Within r²SCAN, a Ga atom (neighbours O at 1.85, 1.88 and 1.89 Å; H at 2.06 Å; nearest metal Ga at 2.71 Å; 1.79 Å from the defect) with the most spin in its sphere at an O vacancy holding one H (charge 0; as H on metal; the missing O was bonded to 3 Ga; nearest metals Ga at 1.6 Å, Ga at 1.8 Å, Ga at 2.0 Å, Ga at 3.2 Å and Ga at 3.4 Å) in amorphous Ga2O3 (a-Ga2O3) (remark: not checked against measurements; a learned potential made the glass; this method's Ga and In couplings were 30 to 70% too small in two measured radicals; the isotropic part lacks core polarization; this form is never the stable one in HSE06) is found to have a ⁶⁹Ga isotropic hyperfine coupling constant of 1254 MHz, a principal hyperfine parameter A_ii(⁶⁹Ga), smallest by absolute value of 1209 MHz, a ⁶⁹Ga HFC tensor principal value of intermediate magnitude of 1211 MHz and a ⁶⁹Ga hyperfine principal value (largest in magnitude) of 1341 MHz.